Calculations on the (110) surface of LaHS2 (space group P21/m) (10.1 Å film) with DFT-PBEsol yield an electron affinity (EA) of 1.65 eV.

With HSE03, we obtain for a (010)-oriented surface of mercury zinc selenide HgZn2Se3 (space group Cc) (12.3 Å film) a theoretical band-gap energy of 1.78 eV.

With r2SCAN+D3(BJ), we obtain for CaLa2Zn (space group Immm) an electronic DOS in a window of about ±0.2 eV centered on the Fermi energy of 0.850 states/eV per atom and a ⟨vF⟩ of 3.446 10⁵ m/s.

Calculations on a neutral Br vacancy defect (site 2 of 2) in cesium copper bromide CsCuBr3 (space group I4/mmm) (30-atom cell) with DFT-r2SCAN yield a total spin magnetic moment of the cell of 1 μB and a largest single-site spin moment (m_max) of 0.315 μB.

With MS1, we obtain for a (110)-cut slab of SrTl intermetallic (about 8 Å thick, with Mg for the outermost Sr) an electron work function of 3.71 eV.

With DFT-HSE06, we obtain for a neutral Ge vacancy defect (site 2 of 5) in ordered Sn0.125Ge0.875 (space group C2/m) (32-atom cell, Ge-rich) (remark: doubtful: it includes the strain energy of another functional's geometry) an E_f of 2.42 eV.

Calculations on a (100)-oriented surface of LaAg2Zn2 intermetallic (space group I4/mmm) (8.5 Å film) with DFT-HSE06 yield an electron work function of 3.43 eV.

With DFT-PBEsol, we obtain for a (0001)-cut slab of Ca2Mg4Zn intermetallic (about 15 Å thick (on the ordered crystal's own axes), with Cd for the outermost Mg) a ⟨dNN⟩ of 2.956 Å, a thickness t measured between outermost atomic centres of 12.51 Å and a minimum distance d_min from a substitution site to any atom in the rest of the slab of 3.014 Å.

Calculations on Cd replacing Ag (12-fold site) in Ag3Cu4 intermetallic (space group I4/mmm) (1 in 15) with DFT-HSE06 yield an electronic DOS in a window of about ±0.4 eV centered on the Fermi energy of 0.231 states/eV per atom.

Calculations on Te replacing Si in ZnSiO3 (space group Ibam) (1 in 8) with DFT-HSE06 yield a theoretical largest energy gap near the Fermi level of 5.099 eV and a theoretical energy separation between the highest filled and lowest empty states of 5.099 eV.

Calculations on Hf9Se2S16 (space group R3m) (far pair) with DD-r2SCANH yield a theoretical largest energy gap near the Fermi level of 2.148 eV and a theoretical energy separation between the highest filled and lowest empty states of 2.148 eV.

Calculations on Ga replacing B (6-fold site) in niobium ruthenium boride Nb7Ru6B8 (space group P6/m) (1 in 16) with DFT-r2SCAN yield an energy of substitution of 1.48 eV.

With HISS, we obtain for Na substituting for Ca in Ca2SiS4 (space group Fddd) (1 in 8) a theoretical largest energy gap near the Fermi level of 2.923 eV, a theoretical energy separation between the highest filled and lowest empty states of 1.353 eV and a largest single-site spin moment (m_max) of 0.301 μB.

Calculations on a neutral O vacancy defect (site 4 of 4) in lead hafnium titanium oxide Pb2HfTiO6 (space group Cm) (30-atom cell, from the pure elements) with DFT-PBEsol yield an E_f of 5.09 eV.

Calculations on neutral Ag on the Au site (site 2 of 2) in Au2Ag intermetallic (space group Pnma) (24-atom cell, Au-rich) with r2SCAN+SOC (remark: doubtful: it includes the strain energy of another functional's geometry) yield an E_f of 0.13 eV.

With DFT-r2SCAN, we obtain for As substituting for O in BaAlBO3F2 (space group P-62c) (1 in 18) a total spin magnetic moment of the cell of 1 μB and a largest single-site spin moment (m_max) of 0.251 μB.

Calculations on S replacing Br in Ba2F2BrI (space group P4mm) (1 in 4) with r2SCAN+D3(BJ)-ATM yield a total spin magnetic moment of the cell of 1 μB and a largest single-site spin moment (m_max) of 0.843 μB.

With DFT-PBEsol, we obtain for N substituting for O (site 1 of 2) in MgBi2O6 (space group P42/mnm) (1 in 24) a theoretical energy separation between the highest filled and lowest empty states of 0.000 eV.

Calculations on a 2D slab of hafnium tin selenide Hf2Sn3Se10 (space group C2/m) (1 layer) with rVV10 yield a ⟨dNN⟩ of 2.728 Å, a thickness t measured between outermost atomic centres of 3.336 Å, an a-axis lattice constant of 3.818 Å and a lattice parameter b of 17.10 Å.

Calculations on a neutral Zr vacancy defect (next to 3 C and 3 N) in Zr3NbC2N2 (space group P-6m2) (32-atom cell) with r2SCAN+D3(BJ) yield an electronic DOS in a window of about ±0.4 eV centered on the Fermi energy of 0.281 states/eV per atom.

Calculations on a (100)-oriented surface of TiTa2Nb2 intermetallic (space group C2/m) (13.4 Å film) with DFT-r2SCAN yield an electron work function of 3.85 eV.

Calculations on La6Sb3As2Te (space group C2/m) with HISS yield an electronic DOS in a window of about ±0.4 eV centered on the Fermi energy of 0.196 states/eV per atom.

Calculations on a (001)-oriented surface of tantalum molybdenum boride TaMoB (space group Cmcm) (4.7 Å film) with r2SCAN+rVV10+SOC yield an electron work function of 4.12 eV.

Calculations on O substituting for Cl (2-fold site) in MgTl2Cl4 (space group C2/m) (12.5% O) with OFR2 yield a total spin magnetic moment of the cell of 1 μB and a largest single-site spin moment (m_max) of 0.714 μB.